Calculated properties

| Compound | Space group | Theory | Isochoric specific heat capacity (298 K) [J g⁻¹ K⁻¹] |
|---|---|---|---|
| BaSrTe₂ | R-3m | r²SCAN+rVV10 | 0.204 |
| SrTiGe₂O₇ | C2 | DFT (r2SCAN) | 0.516 |
| SrBi₂O₆ | P6₃/mcm | DFT (r2SCAN) | 0.298 |
| KSn₂(PO₄)₃ | R-3 | DFT (r2SCAN) | 0.527 |
| FeSn₂(BO₃)₂ | C2/m | r²SCAN+U+rVV10 | 0.458 |
| AgScF₄ | P2₁/c | DFT (r2SCAN) | 0.569 |
| InV₂O₆ | P-1 | r²SCAN+U | 0.529 |
| InSb₂S₄Cl | C2/m | r²SCAN+rVV10 | 0.356 |